Compound; System; Functional; Remark; Partial charge of the attacked tellurium from Bader analysis [e]; net atomic charge of the leaving O from Bader analysis [e]; QTAIM charge of the molecule's F atom [e]; q_Bader(transferred H) [e]
amorphous TeO2; reaction Te-O + HF → Te-F + H-O of one molecule with one Te-O bond, at one 1.89 Å bond picked for a low transition state, with the attacked Te bonded to 4 O, and the leaving O to 2 Te at an angle of 107° to the bond, with the molecule beside it, before it reacts; r2SCAN+rVV10; a learned potential made the glass; 2.36; -1.13; -0.80; 0.69